DFT results

DFT-PBEsol predicts that a (010) slab of monoclinic ordered Sc0.75Al0.25N [C2/m] (d_slab = 7.7 Å) has a calculated E_gap of 0.6 eV. DFT-PBEsol gives monoclinic Ga2Al4As2PSb3 [Pm] a K0 of 62 GPa. PET-OMat-S (machine-learned potential) predicts that the point defect V(Ge)^0 in rutile germanium oxide (in the germanium-rich limit, using a cell of 24 atoms) has a defect formation enthalpy ΔHf of 11.0 eV. DFT-PBE gives a (100) slab of orthorhombic NbW [Cmmm] (d_slab = 8.0 Å) (remark: doubtful: it includes the strain energy of another functional's geometry) a surface energy of 3.2 J m⁻². DFT-PBEsol predicts that the point defect I(Te) in hessite (silver(I) telluride) (1 in every 8 substituted) has a lattice constant a of 7.819 Å, a b-axis lattice constant of 4.395 Å, a lattice constant c of 9.111 Å, a mean dopant–neighbour distance over the 8 closest atoms of 3.059 Å and a ΔV_atom/V_atom of 1.165 %. DFT (LDA) gives a (10-10) slab of hexagonal CaGa2 [P6_3/mmc] (d_slab = 7.8 Å) a calculated E_gap of 0.0 eV. PET-OMat-S+D3(BJ) (machine-learned potential) predicts that Sr substituting for Na (site 2 of 2) in Na2AlInSi4O12 [C2] (1 in 4) has a ΔE_sub of -1.2 eV. DFT-PBEsol predicts that a (11-20) slab of rhombohedral Si2CGe [R3m] (d_slab = 8.4 Å) has a workfunction of 4.4 eV. DFT-r2SCAN gives the point defect V(Hg)^0 in tetragonal ordered HgS0.5Se0.5 [P-4m2] (supercell size: 32 atoms, reference: pure elements) a defect formation enthalpy ΔHf of 2.2 eV. rev-vdW-DF2 predicts that a sheet of PbSnNF [Pmm2] (1 layer) has a cleavage energy of 0.6 J m⁻². DFT-PBEsol predicts that trigonal ordered Hg0.5Zn0.5S [P3m1] (remark: without LO-TO splitting) has a top zone-centre optical mode of 325 cm-1. DFT-PBEsol gives a (100) slab of orthorhombic TiMo2RuN2 [Imm2] (d_slab = 6.3 Å) a surface energy of 2.0 J m⁻². revPBE predicts that a (001) film of CdO (about 7 Å thick, with Cu for the outermost Cd) (remark: doubtful: a missing or small moment may come from starting with too little spin, or none) has an electronic density of states near the Fermi level (within about 0.2 eV) of 0.997 states/eV per atom and a maximum local spin moment of 0.000 μB. DFT-r2SCAN gives Zr5Al2C3 [R-3m] a lattice constant a of 3.329 Å and a lattice constant c of 51.75 Å. DFT (LDA) predicts that a sheet of GaS [P63mc] (1 layer) has a cleavage energy of 0.2 J m⁻². PW91 gives a (11-20) slab of trigonal ScInAlN3 [P3m1] (d_slab = 4.7 Å) (remark: doubtful: it includes the strain energy of another functional's geometry) a surface energy of 2.3 J m⁻². DFT-r2SCAN predicts that tetragonal ordered Ba0.5Ca0.5WO4 [I-4] (remark: doubtful) has an orientationally averaged effective hole mass (harmonic average) of 2.401 m_e. PBE+D3(BJ) predicts that monoclinic ordered BiSb3Se0.5S0.5Te5 [Pm] (remark: doubtful: the gap is so narrow that the bands may be crossed or inverted) has a calculated E_gap of 0.0 eV. DFT-PBE predicts that tetragonal NbSb5O6 [I4/mmm] (remark: doubtful: it includes the strain energy of another functional's geometry) has an enthalpy of mixing ΔH_mix from the Pm-3m end members NbO and SbO of 29.16 meV per atom. PBE+D3(BJ) predicts that SnGeS2Se2 [Pm] (remark: doubtful: the gap is so narrow that the bands may be inverted) has a me* of 0.40 m_e. optB88-vdW predicts that HfTiSi4 [F222] (remark: doubtful: it includes the strain energy of another functional's geometry) has a formation energy of -0.4 eV atom⁻¹. PBE+D3(BJ) gives the point defect As(S) (next to 2 Si) in tetragonal ordered Sn0.5Si0.5S2 [P-4m2] (1 in every 16 substituted) (remark: doubtful) a ΔE_sub of 1.7 eV. HSE06@PBE gives a (001) slab of monoclinic GeSi2 [C2/m] (slab thickness 11.5 Å, H-passivated) a calculated direct gap Eg,dir of 1.764 eV. DFT-PBE gives a (11-20) slab of CuPt-ordered In0.5Ga0.5P (d_slab = 6.0 Å) a VBM depth below vacuum of 5.3 eV. DFT-r2SCAN gives the point defect C(N) (next to 3 Al and 3 Y) in monoclinic YAl2N3 [P2_1/m] (1 in every 12 substituted) a calculated largest gap near EF of 1.569 eV and a calculated E_LUMO − E_HOMO of 0.000 eV. r²SCAN+rVV10 gives a (001) film of Fe3Ni2 (~13 Å thick ({100} of the parent tetragonal lattice), outermost Ni replaced by Pt) a magnetic moment of 2.0 Bohr magnetons per atom. DFT-PBEsol gives a neutral Sr-on-Ba antisite (next to 8 Ba) in Ba3Sr [Fm-3m] (32-atom cell) an electronic density of states near the Fermi level (within about 0.4 eV) of 1.432 states/eV per atom. MACE-MPA-0 (machine-learned potential) predicts that CsGaS2-mC16 [C2/c] has a formation energy of -1.1 eV atom⁻¹. PET-OMAD-S (machine-learned potential) predicts that a (001) slab of monoclinic TiGeSi [C2/c] (d_slab = 6.5 Å) has a surface energy of 1.8 J m⁻². r²SCAN+D3(BJ) predicts that the point defect V(Ta)^0 in trigonal TaWS2Se2 [P3m1] (24-atom simulation cell) has an electronic density of states near the Fermi level (within about 0.4 eV) of 0.240 states/eV per atom. DFT-r2SCAN predicts that P substituting for S in rock-salt ScS [Fm-3m] (1 in 16) has a lattice constant a of 5.225 Å, a mean dopant–neighbour distance over the 6 closest atoms of 2.569 Å and a ΔV_atom/V_atom of 0.426 %. vdW-DF-C09 predicts that the (100) surface of Pt3Pd2 [C2/m] (8.0 Å film) has an electronic density of states near the Fermi level (within about 0.2 eV) of 1.706 states/eV per atom.